| compound | space group | case | functional | result |
|---|---|---|---|---|
| CsErS2 | R-3m | +2.4% biaxial strain in the (0001) plane | DFT (PBEsol) | (0001) out-of-plane strain -1.443 % |
| Sr2LaNbO6 | C2/m | - | rev-vdW-DF2 | enthalpy of formation -3.3 eV atom⁻¹ |